When the reaction Hf(N(CH3)2)4(NH2)* → Hf(N(CH3)2)4(NH)* + H* on Hf/N-terminated HfN(100) is calculated with rev-vdW-DF2 (remark: this method puts whole depositions too far uphill), the reaction energy (each species adsorbed separately) is -0.53 eV.
When the etch step (*N)2(*NH)Si(SH) + HCl(g) → (*N)2(*NH)SiCl + H2S(g) (HCl replacing SH) on β-Si3N4(0001) with 6.0 NH2 and 6.0 NH per nm² (1.50 nm² cell) is calculated with HSE06-D3(BJ)//r2SCAN+rVV10 (remark: not checked against measurements), the reaction energy (from the separated reactants to the separated products) is -0.29 eV, the reaction energy (from the separated reactants to the adsorbed products, before desorption) is -0.61 eV and the desorption energy of the gaseous product is 0.32 eV.
When the reaction Si-O + NH3 → Si-NH2 + H-O of one molecule with one Si-O bond in glassy La2Si2O7 (average of 2 typical bonds) is calculated with r2SCAN+rVV10 (remark: this method missed its lab check on reaction energies; a learned potential made the glass; the search is unsure in glasses with a metal; at some sites the attacked bond doesn't fully break; at some sites it includes a lasting rearrangement of the glass), the reaction energy (from the free gas and the empty glass, negative if favourable) is 0.94 eV.
When the elementary step N2O* → NO* + N* on Cl-covered Ir(111) with 7.8 preadsorbed Cl atoms per nm² (in-plane cell area 1.03 nm²) is calculated with RPBE//rev-vdW-DF2 (remark: not checked against measurements; the layer rearranges into a higher form than its reference, and a lower one may exist; the search may have missed a lower arrangement of the layer), the reaction energy (each species adsorbed separately) is 0.55 eV.
When the reaction Al(Me-amd)Cl* → Al(Me-amd)* + Cl* on Al/Cu-terminated η2-CuAl(001) (axes b < c < a) (Me-amd: N,N'-dimethylacetamidinate) is calculated with rev-vdW-DF2 (remark: this method puts whole depositions too far uphill), the reaction energy (each species adsorbed separately) is 0.75 eV.
We ran rev-vdW-DF2 on the reaction cyclo[CH(SiH3)CHCHCHCH]* → cyclo[CH(SiH2)CHCHCHCH]* + H* on Si/Ti-terminated Ti5Si3(0001) (remark: not checked against measurements; the program warned about an electronic state) and found that its reaction energy (each species adsorbed separately) is -1.32 eV.
We ran optB88-vdW//rev-vdW-DF2 on the surface reaction cyclo[CH(SiCl3)CHCHCHCH]* -> cyclo[CH(SiCl2)CHCHCHCH]* + Cl* on the (110) face of tetragonal MoSi2, Mo/Si-terminated (remark: not checked against measurements) and found that its reaction energy (each species adsorbed separately) is -1.45 eV.
We ran rev-vdW-DF2 on SiH3CH3(ads) → SiH2CH3(ads) + H(ads) over EtCp-precovered (1.9 per nm²) Ni/Si-terminated NiSi(111) (in-plane cell area 1.54 nm²) (remark: not checked against measurements) and found that its reaction energy (each species adsorbed separately) is -1.21 eV.